HSEsol predicts that Co2Ge2Ni (space group No. 51) has a N(E) within ~0.4 eV of E_F of 0.350 states/eV per atom.
PBEsol+D3(BJ) predicts that a neutral P vacancy in Ga4N2PAs (space group Pm) (32-atom cell) has a N(E) within ~0.4 eV of E_F of 0.108 states/eV per atom.
GAM predicts that BIr6Ti2 (space group No. 123) has a N(E) within ~0.4 eV of E_F of 0.405 states/eV per atom.
rVV10 predicts that a neutral vacancy on the Nb sublattice (VNb) (site 1 of 2) in GeNb4Se8 (space group No. 2) (26 atoms per supercell) has a N(E) within ~0.4 eV of E_F of 0.433 states/eV per atom.
hybrid DFT (HSE06) predicts that a neutral vacancy on the Hf sublattice (VHf) in AlHf2N (space group No. 166) (28 atoms per supercell) has a N(E) within ~0.4 eV of E_F of 0.259 states/eV per atom.
DFT-PBEsol gives C substituting for B in YNi4B (space group P6/mmm) (16.7% C) a N(E) within ~0.4 eV of E_F of 0.576 states/eV per atom.
DFT-PBEsol predicts that AuPd14Zr (space group No. 123) has a N(E) within ~0.4 eV of E_F of 1.214 states/eV per atom.
r2SCAN+rVV10 gives AgPd5Se (space group No. 123) a N(E) within ~0.4 eV of E_F of 0.494 states/eV per atom.
DFT (r2SCAN) gives a N atom occupying a B lattice site (NB) in AlB2-type scandium diboride (1 in every 16 substituted) a N(E) within ~0.4 eV of E_F of 0.260 states/eV per atom.
DFT (r2SCAN) gives a neutral vacancy on the Nb sublattice (VNb) (site 3 of 3) in CHf5N7Nb3 (space group No. 6) (32 atoms per supercell) a N(E) within ~0.4 eV of E_F of 0.276 states/eV per atom.
r2SCAN+rVV10 predicts that an Al atom occupying a Mo lattice site (Al_Mo) (site 1 of 3) in Mo3S3Se5V (space group No. 156) (1 in every 9 substituted) has a N(E) within ~0.4 eV of E_F of 0.266 states/eV per atom, a spin polarization near the Fermi level of -10.30 %, a total spin magnetic moment of the cell of 5.559 μB and a maximum atom-resolved spin moment of 1.077 μB.
hybrid DFT (HSE06) predicts that a neutral vacancy on the Ni sublattice (VNi) (10-fold site) in Cu6LaNi6 (space group No. 12) (26 atoms per supercell) has a N(E) within ~0.4 eV of E_F of 0.397 states/eV per atom.